Calculated properties

With r2SCAN+rVV10, we obtain for BF3 adsorbed on bare Ru(0001) (coverage 0.99 per nm², intact) a shortest B-Ru bond length between adsorbate and surface of 2.58 Å, a shortest F-Ru bond length between adsorbate and surface of 2.39 Å and a largest B-F bond length change upon adsorption of 0.064 Å.